Simulation summary

| crystal | symmetry | functional | result |
|---|---|---|---|
| Li2PtZnGa2 | P-3m1, No. 164 | r2SCAN | formation enthalpy -0.49 eV atom⁻¹ |
| AgCuI2 | I-42d, No. 122 | r2SCAN+rVV10 | volume per atom 30.4 Å³ per atom |
| potassium trichloride | Pbca, No. 61 | r2SCAN+rVV10 | calculated density 2.18 g cm⁻³; formation energy with respect to competing phases 14 meV/atom; crystal binding energy relative to isolated atoms 2.48 eV atom⁻¹ |
| LiAuTe | Cmcm, No. 63 | HSE06 | calculated electronic band gap 1.79 eV |